GGA-PBE predicts that neutral Ti on the Zr site in TiZrSi$_{2}$ [Pmc2$_{1}$] (32-atom cell, from the pure elements) (remark: doubtful: it includes the strain energy of another functional's geometry) has an E$_{form}$ of 0.19 eV.

PBE+SOC gives Nb$_{3}$Ti$_{2}$N$_{5}$ [P$\bar{6}$m2] a DOS near E$_{F}$ (about ±0.4 eV) of 0.440 states/eV per atom.